DFT results

With r2SCAN+rVV10, we obtain for Sr2In2S3 in I213 a magnetic moment per atom of 0.00 μ_B/atom. Calculations on Ta4Ag3S8 in P6_3mc with DFT-r2SCAN yield a magnetic moment per atom of 0.00 μ_B/atom. Calculations on CaSr2As4 in Fdd2 with r2SCAN+rVV10 yield a magnetic moment per atom of 0.00 μ_B/atom. Calculations on BiCrO3 in R3c with DFT-r2SCAN yield a magnetic moment per atom of 0.00 μ_B/atom. In experiments on BiCrO3 (C2/c), the saturation moment per atom is 0.01 μB (in a saturating field, approximate weak net moment of antiferromagnet, below 120 K). Calculations on Pt2YCa in P4/mmm with DFT-r2SCAN yield a magnetic moment per atom of 0.00 μ_B/atom. Calculations on Zr2Se3S3 in Pm with DFT-r2SCAN yield a magnetic moment per atom of 0.00 μ_B/atom. With DFT-r2SCAN, we obtain for GaLa3Te6 in Cmc2_1 a magnetic moment per atom of 0.00 μ_B/atom. Calculations on Zn4AsS2Br in I-4 with DFT-r2SCAN yield a magnetic moment per atom of 0.00 μ_B/atom. Calculations on PtSc7Sb3Te3 in R3 with DFT-r2SCAN yield a magnetic moment per atom of 0.13 μ_B/atom. Calculations on LaGe3 in R-3m with DFT-r2SCAN yield a magnetic moment per atom of 0.00 μ_B/atom. Calculations on AgPt in P4/mmm with DFT-r2SCAN yield a magnetic moment per atom of 0.00 μ_B/atom. With r2SCAN+rVV10, we obtain for Cs2AgSbTe4 in Fddd a magnetic moment per atom of 0.00 μ_B/atom.